Cu3POSe3 in Cm, (110) facet, terminated by half a layer of Se over CuSe, from the bulk band edges by r2SCAN → electron affinity 4.7 eV
Ba(N3)2 in P21/m, (001) surface, ending in N over N, N and Ba, from the bulk band edges by r2SCAN → electron affinity 1.9 eV
tetragonal perovskite strontium stannate, (100) facet, terminated by O over SrSnO, from the bulk band edges by HSE06 → electron affinity 4.1 eV
sodium tetrasulfide in I-42d, (110) facet, terminated by S over 2 S, from the bulk band edges by r2SCAN → electron affinity 3.7 eV
SnS in Cmcm, (021) surface, ending in Sn over S, from the bulk band edges by HSE06 → electron affinity 3.7 eV [expt.: SnS (Pnma): electron affinity = 3.65 eV (single crystal, 300 K, XPS and IPES)]
Mg3ZnSe4 in P-43m, (211) facet, terminated by half a layer of Mg2Se2 over MgZnSe2, from the bulk band edges by r2SCAN+rVV10 → electron affinity 4.2 eV
YSc3O6 in Ia-3, (110) facet, terminated by ScO over O and Sc2O2, from the bulk band edges by HSE06 → electron affinity 1.1 eV
monoclinic HfO2 in P21/c, (001) surface, ending in O over O and Hf, from the bulk band edges by HSE06 → electron affinity 2.7 eV [expt.: HfO2 (phase not stated): electron affinity = 2.7 eV]
sarcopside-type nickel phosphate in P2_1/c, (001) facet, terminated by Ni over O, from the bulk band edges by r2SCAN+U → electron affinity 2.5 eV
AgCu2PS4 in Pmn2_1, (110) facet, terminated by AgS over CuS, from the bulk band edges by r2SCAN → electron affinity 3.5 eV
silver diphosphide in P2_1/c, (10-1) facet, terminated by P over P and Ag, from the bulk band edges by HSE06 → electron affinity 4.2 eV
AlVO3 in P-1, (100) facet, terminated by O over O and AlV, from the bulk band edges by HSE06 → electron affinity 2.8 eV
Ag2In2Te3S in C2, (20-1) surface, ending in Te over In, from the bulk band edges by r2SCAN+rVV10 → electron affinity 4.7 eV
monoclinic lanthanum phosphate, (011) facet, terminated by O over O and La, from the bulk band edges by HSE06 → electron affinity 0.8 eV
tin sesquisulfide in P2_1/m, (100) facet, terminated by S (out of SnS) over Sn, from the bulk band edges by r2SCAN+rVV10 → electron affinity 5.5 eV [expt.: Sn2S3 (Pnma): electron affinity = 3.56 eV (single crystal, 300 K, XPS and IPES)]
C6H4CuN5 in P-1, (122) facet, terminated by CuN over N, from the bulk band edges by HSE06 → electron affinity 2.4 eV